Simulation summary

lithium thallium zinc oxide LiTlZn2O4 (Pmn2_1) by r2SCAN+rVV10 => compression modulus 101 GPa
titanium zinc gallium arsenide TiZnGa14As16 (R3m) by r2SCAN => compression modulus 71 GPa
Co3Ni intermetallic (Pmma) by r2SCAN => compression modulus 226 GPa
Ta5Ag intermetallic (Cmmm) by r2SCAN => compression modulus 196 GPa
Re9Al8Si10 (Pmm2) by r2SCAN => compression modulus 227 GPa
ThZrO4 (P2/c) by r2SCAN => compression modulus 165 GPa
TaMoTeF15 (P-3) by r2SCAN+rVV10 => compression modulus 13 GPa
potassium copper arsenide KCu4As2 (R-3m) by r2SCAN => compression modulus 61 GPa
sodium copper sulfide NaCuS (P2_13) by PBEsol => compression modulus 48 GPa
nickel titanium tantalum oxide Ni8Ti7TaO24 (R3) by r2SCAN => compression modulus 198 GPa
barium beryllium oxide Ba4BeO5 (P2_1) by r2SCAN => compression modulus 50 GPa
Li29Zn2O(CN2)15(NH2) (Cm) by r2SCAN => compression modulus 50 GPa
KUVO6 (P21/c) by r2SCAN => compression modulus 37 GPa
CuSe2O7 (C2/c) by r2SCAN+U+rVV10 => compression modulus 35 GPa
BiRh4Te7 (R3) by r2SCAN => compression modulus 103 GPa
Hf3Pt3CuInSn2 (Imm2) by r2SCAN => compression modulus 155 GPa
strontium cadmium hafnium oxide SrCdHf2O6 (R-3) by r2SCAN => compression modulus 138 GPa
KSc29Zr6As28Te14 (P-3) by r2SCAN => compression modulus 24 GPa
Ba4Ni3Cr(P2O7)4 (P1) by r2SCAN+U => compression modulus 55 GPa
barium mercury telluride Ba2HgTe2 (P4/nmm) by r2SCAN+rVV10 => compression modulus 29 GPa
Ac5Mg2AlSi2N10 (P2_1/m) by r2SCAN+rVV10 => compression modulus 141 GPa
Hf7N8 (P-1) by r2SCAN => compression modulus 250 GPa
Ni4IrCu9Ga2 intermetallic (Cmmm) by r2SCAN+rVV10 => compression modulus 193 GPa
K3TaTe4 (Cmc21) by r2SCAN+rVV10 => compression modulus 15 GPa